Computed values

formula & space group & system & functional & remark & result \\
\hline
LaTi2AlC & P4/mmm & - & WC & - & average DOS within approximately ±0.2 eV of the Fermi level 0.993 states/eV per atom \\
GeTi2SiSb2 & P-4m2 & - & optB86b-vdW & - & average DOS within approximately ±0.2 eV of the Fermi level 0.466 states/eV per atom \\
InMnVH6 & P312 & - & LDA+U & - & average DOS within approximately ±0.2 eV of the Fermi level 0.030 states/eV per atom; spin polarization near the Fermi level -16.98 %; maximum spin magnetic moment on a single atom 1.654 μ_B \\
B2 RuAl & Pm-3m, #221 & -2.4% uniaxial strain along [001] & r2SCAN+SOC & - & average DOS within approximately ±0.2 eV of the Fermi level 0.733 states/eV per atom; Fermi-surface average of v$_{F}$ 5.842 10⁵ m/s; direction-averaged Drude plasma frequency 7.955 eV; Drude ħω_p (ab-plane component) 7.912 eV; Drude ħω_p (c-axis component) 8.042 eV; orientation-averaged ρλ product 5.673 10⁻¹⁶ Ω m² \\
ZrTi$_{3}$Si$_{4}$ & Cm, #8 & -2% uniaxial strain along [100] & r2SCAN+D3(BJ) & - & average DOS within approximately ±0.2 eV of the Fermi level 0.369 states/eV per atom; E(ε) − E(0) 3.517 meV per atom; applied uniaxial stress (σ > 0 for tension) -3.579 GPa \\
V$_{2}$WSi$_{2}$ & P4/mbm, #127 & - & rMS-RPBEl & - & average DOS within approximately ±0.2 eV of the Fermi level 0.723 states/eV per atom \\
La2Au4Zn2GaSn & C222 & - & LAK & - & average DOS within approximately ±0.2 eV of the Fermi level 0.515 states/eV per atom \\
MnRh$_{2}$Al$_{3}$ & P4/mmm, #123 & +1% biaxial strain in the (110) plane & PBEsol & - & average DOS within approximately ±0.2 eV of the Fermi level 0.475 states/eV per atom; spin polarization near the Fermi level -55.19 %; maximum spin magnetic moment on a single atom 1.804 μ_B; E(ε) − E(0) 2.470 meV per atom; half-trace of the in-plane stress tensor (compression negative) 3.209 GPa \\
Mg$_{6}$Au$_{2}$Pd & P-3m1, #164 & - & LDA & - & average DOS within approximately ±0.2 eV of the Fermi level 0.304 states/eV per atom \\
BaCoNiP$_{2}$ & I-4m2, #119 & - & LDA & - & average DOS within approximately ±0.2 eV of the Fermi level 0.892 states/eV per atom; maximum spin magnetic moment on a single atom 0.000 μ_B \\
CrRh2 & P63/mmc & -1% biaxial strain in the (11-20) plane & SCAN+rVV10 & - & average DOS within approximately ±0.2 eV of the Fermi level 0.712 states/eV per atom; E(ε) − E(0) 5.391 meV per atom; half-trace of the in-plane stress tensor (compression negative) -6.348 GPa \\
In$_{2}$Al$_{2}$AsSb$_{3}$ & R3m, #160 & on the lattice of In2Al2PSb3 & GAM & - & average DOS within approximately ±0.2 eV of the Fermi level 0.041 states/eV per atom \\
MgScCu$_{2}$ & Fm-3m, #225 & +2% biaxial strain in the (111) plane, other dimensions held & r²SCAN & - & average DOS within approximately ±0.2 eV of the Fermi level 0.645 states/eV per atom; Fermi-surface average of v$_{F}$ 5.273 10⁵ m/s; E(ε) − E(0) 8.166 meV per atom; half-trace of the in-plane stress tensor (compression negative) 3.851 GPa \\
LaAu$_{2}$GeSi & I4mm, #107 & - & vdW-DF3-opt2 & - & average DOS within approximately ±0.2 eV of the Fermi level 0.279 states/eV per atom \\
AgIn$_{2}$Sb & Cm, #8 & - & optB88-vdW & - & average DOS within approximately ±0.2 eV of the Fermi level 0.443 states/eV per atom \\
Eu2Fe4AsP3 & Amm2 & on the lattice of Eu2Pd4AsP3 & PBEsol & doubtful & average DOS within approximately ±0.2 eV of the Fermi level 1.384 states/eV per atom \\
Ta$_{2}$GaC MAX phase & P6$_{3}$/mmc, #194 & - & PBEsol & - & average DOS within approximately ±0.2 eV of the Fermi level 0.380 states/eV per atom \\
MgTaN$_{2}$ & R-3m, #166 & - & PBEsol+SOC & - & average DOS within approximately ±0.2 eV of the Fermi level 0.270 states/eV per atom; Fermi-surface average of v$_{F}$ 6.481 10⁵ m/s \\
CaIn$_{4}$Bi$_{2}$ & C2/m, #12 & - & HSE06 & - & average DOS within approximately ±0.2 eV of the Fermi level 0.441 states/eV per atom \\
PtRh2 & P-3m1 & on the lattice of PtPd2 & PBEsol & - & average DOS within approximately ±0.2 eV of the Fermi level 1.690 states/eV per atom; Fermi-surface average of v$_{F}$ 3.809 10⁵ m/s; direction-averaged Drude plasma frequency 8.072 eV; Drude ħω_p (ab-plane component) 8.392 eV; orientation-averaged ρλ product 3.761 10⁻¹⁶ Ω m²; ρλ figure of merit for basal-plane transport 3.547 10⁻¹⁶ Ω m² \\
B$_{5}$P$_{3}$NSb & R3m, #160 & - & r²SCAN & - & average DOS within approximately ±0.2 eV of the Fermi level 0.050 states/eV per atom \\
BaSrMg & F-43m & on the lattice of BaSrIn & AM05 & - & average DOS within approximately ±0.2 eV of the Fermi level 1.557 states/eV per atom; Fermi-surface average of v$_{F}$ 2.770 10⁵ m/s \\
TaAg$_{2}$Al$_{3}$ & P4mm, #99 & - & HSE06 & - & average DOS within approximately ±0.2 eV of the Fermi level 0.400 states/eV per atom \\
Ba$_{2}$MgAu & P4/mmm, #123 & - & WC & - & average DOS within approximately ±0.2 eV of the Fermi level 1.004 states/eV per atom; Fermi-surface average of v$_{F}$ 4.017 10⁵ m/s \\
Y$_{2}$PtCuAl$_{4}$ & Amm2, #38 & - & optB86b-vdW & - & average DOS within approximately ±0.2 eV of the Fermi level 0.283 states/eV per atom \\
Mo$_{2}$PtNi & Pmm2, #25 & on the lattice of Mo2PtAg & BEEF-vdW & - & average DOS within approximately ±0.2 eV of the Fermi level 0.972 states/eV per atom; Fermi-surface average of v$_{F}$ 2.948 10⁵ m/s \\
BaLu2O3 & P-3m1 & - & PBEsol & - & average DOS within approximately ±0.2 eV of the Fermi level 0.367 states/eV per atom; VRH shear modulus G 74.60 GPa; Young's modulus (Voigt–Reuss–Hill average) 181.2 GPa; elastic constant C$_{11}$ 199.8 GPa; elastic constant C$_{12}$ 47.18 GPa; elastic constant C$_{13}$ 67.35 GPa \\
W$_{3}$Rh & Pm-3n, #223 & - & r²SCAN & - & average DOS within approximately ±0.2 eV of the Fermi level 1.036 states/eV per atom \\
SrMg$_{2}$InSn & I4mm, #107 & +3.6% shear strain between [110] and [001] & r²SCAN & - & average DOS within approximately ±0.2 eV of the Fermi level 0.236 states/eV per atom; E(ε) − E(0) 3.886 meV per atom; shear stress τ 1.232 GPa \\
CaYZn$_{4}$ & Immm, #71 & - & r2SCAN+SOC & - & average DOS within approximately ±0.2 eV of the Fermi level 0.525 states/eV per atom \\
WRh$_{2}$Ni & I4/mmm, #139 & - & HSE06 & - & average DOS within approximately ±0.2 eV of the Fermi level 0.537 states/eV per atom; Fermi-surface average of v$_{F}$ 4.968 10⁵ m/s \\
Sc$_{2}$Pd$_{3}$Pt & R-3m, #166 & - & PBEsol+SOC & - & average DOS within approximately ±0.2 eV of the Fermi level 0.734 states/eV per atom \\